Calculated properties

Sn on the In site (8-fold site) in ordered In0.5Al0.5As [Amm2, no. 38] (1 in 12) was studied in MACE-MPA-0 (machine-learned potential), where its substitution energy equals -0.35 eV. Within r²SCAN, P substituting for N (site 1 of 4) in Sr2TaN3 [C2/c] (1 in 12) is found to have a substitution energy of 1.25 eV.